Calculated properties

formula; case; theory; remark; result
β-Ga2O3; iron on the gallium site (FeGa), on the Ga site with 6 O neighbours at a mean 2.00 Å, net spin 5 μB at charge 0 and 4 μB at charge -1; HISS; "the host also self-traps holes; this level is far from its measurements; such values missed their lab check"; "vertical emission energy if radiative (hole capture at charge -1) 3.01 eV; vertical photoionization energy (hole release from charge 0) 5.11 eV"
stack of MoSe2, WSe2 and WSe2 (bottom to top) in AbA BcB AbA stacking; sites lettered from the bottom, anions in capitals, strained to a common lattice; optB86b-vdW; not checked against measurements; "lattice constant 3.295 Å; interlayer binding energy (per interface) 24.74 meV/Å²; electrostatic potential step (vacuum above minus below) 39.6 mV; out-of-plane 2D polarization (positive upward) 0.351 pC/m"
native oxide of molybdenum, modeled as amorphous MoO3 with 4.1 OH per nm²; "reaction Hf(NMe2)4 → Hf(NMe2)3* + NMe2* (Hf(NMe2)4 = tetrakis(dimethylamido)hafnium) at a full inhibitor layer of acetic acid (bound by AcOH + OH* → C2H3O2* + H2O; 4.1 per nm²), less one molecule per cell,, 1.46 nm² cell, gas at 10 Pa"; transition-state theory on r2SCAN+rVV10; "not checked against measurements; from a constrained structure, not a true saddle; its electronic state is in doubt; one patch of a glass that a learned potential made; the reference layer relaxed to a lower form; with estimated vibrations"; "log10 of the prefactor of the reaction from the adsorbed state in s⁻¹ (250 °C) 11.2; log10 of the rate constant of the reaction from the adsorbed state in s⁻¹ (250 °C) 5.8"
gas-phase reaction La(OEt)3 + NH3 → La(NH2)(OEt)2 + EtOH; -; CCSD(T)//PBE0-D3(BJ); "not checked against measurements; the saddle lies below the separated products; the reactants first form a complex; the barrier from the reactants' complex may be much higher"; activation enthalpy at 298 K (one step, from separated reactants) -8.7 kJ/mol
a-InGaZnO4 at a low density of 5.24 g/cm³; "Ga atom (bonded to 4 O; 3.94 Å from the defect) (the higher in shift of 2 such) at interstitial H (charge +1; as a hydroxyl; nearest metals Zn at 2.7 Å, Zn at 2.7 Å, Zn at 2.7 Å, Zn at 3.5 Å and In at 3.8 Å)"; r2SCAN meta-GGA; "not checked against measurements; a learned potential made the glass; without the cell's charged background, about 0.2 eV higher per unit of positive charge; with the core hole its sign may differ"; "initial-state Ga 1s binding-energy shift (relative to its element's mean in the defect-free film) 0.23 eV; initial-state Ga 1s binding-energy shift (relative to the same atom without the defect) 0.06 eV"
Zr-N bond-breaking reaction in wet etching of an oxidized zirconium nitride surface (modeled as the cluster Zr(OH)3-NH2) by aqueous HF2⁻; 3 further explicit waters, etchant at 1 mol/L, a path on which the metal first binds the new group; PBE0-D3(BJ)/SMD//B3LYP-D4; "this method missed its lab check; the metal has fewer neighbors than in many solids, so may react far more easily than its film; the metal may hold too few waters; ωB97M-V's barriers on metals are below measured ones"; "Gibbs energy barrier at 25 °C (largest rise from the reactants or any minimum reached first) 43.4 kJ/mol; log10 of the Eyring rate per bond in s⁻¹ (25 °C, 1 mol/L of etchant) 5.2"
AlMe3 adsorbed on amorphous HfO2 with 6.7 OH per nm²; coverage 0.84 per nm², intact; r2SCAN+rVV10; "not checked against measurements; one small patch, and a learned potential made the glass; a bond of the surface opens"; adsorption energy (against half a free Al2Me6 molecule) -1.16 eV
bare W(110); one impact of a neutral 25 eV Ar atom, incident along the normal, aimed at a point 0.1 Å from the highest W atom, on a line that passes 0.10 Å from W at the top and 1.48 Å from W 2.1 Å below the top, slab at 0 K, at the moment of the greatest force on the projectile; r2SCAN molecular dynamics; one trajectory, not a mean; "force on the projectile 79.4 eV/Å; distance from the projectile to the nearest W atom 1.51 Å; depth of the projectile (below the host's highest atom, negative above it) -1.45 Å; kinetic energy of the projectile 0.56 eV"